DFT results

We ran GAM on the (010) surface of BaRu2Ge2 (Fddd) (15.7 Å film) (remark: doubtful: it includes the strain energy of another functional's geometry) and found that its specific surface energy is 1.21 J m-2.
When Ca₂Au₂Cu(100) surface (Immm) (8.4 Å thick film) is calculated with AM05, the specific surface energy is 1.19 J m-2.